Calculated properties

At the HSE06 with spin-orbit coupling where it matters, averaged at 300 K, over all directions level, ordered Mg0.25Cd0.5Zn0.25O in Imma shows a direction-averaged hole mass from HSE06 of 0.93 m0.
According to RPA, on RPBE's structures, the MnP-type PdSi(011) surface (sites: 2) has a CO adsorption energy (RPA) of -0.14 eV.
According to r2SCAN+rVV10 with independent particles and G0W0's gap, at long wavelengths, chalcopyrite SnMgAs2 (gap: G0W0, wavelength: 589, thickness: 500) has a long-wavelength refractive index (IPA) of 3.03 and a zero-frequency birefringence at the independent-particle level of 0.040.
At the r2SCAN level, the ZrPbTl2S4(100) surface in C2/c shows an ionization potential of 4.5 eV.
According to r2SCAN+U, the CaZrMoP3O12(11-26) surface in R3c (remark: perhaps lowered by a distortion) has a γ_surf of 1.0 J m⁻².
According to r2SCAN, Sr5Si2N6 in C2/c has a bulk modulus K of 90 GPa.
At the r2SCAN level, Hg2AuEu in Cmcm shows a density of 12.70 g/cm3, an E_hull (compound itself excluded from the hull) of 2 meV atom⁻¹, an E_coh per atom of 2.19 eV/atom and a density of states at the Fermi energy of 0.57 per eV per atom.
At the r2SCAN+rVV10 level, the point defect Cl_i in ordered ZnTe0.5Se0.5 in R3m (remark: with the framework broken) shows an interstitial chlorine binding energy of -0.89 eV.
At the r2SCAN+rVV10 level, Hf2Y2O5Se2 in I4/mmm (remark: no self-trapped carrier was found) shows an EST(h⁺) of 0.00 eV.
According to r2SCAN+rVV10, the (20-21) surface of SrGa5 in P6/mmm (remark: perhaps lowered by a distortion) has a γ_surf of 0.7 J m⁻².
At the r2SCAN level, Sc5O2 in C2/c shows a V/N of 17 Å³/atom.
According to HSE06, Ti7Pb9O32 in Fmm2 (spin-unpolarized) has a V/N of 12 Å³/atom.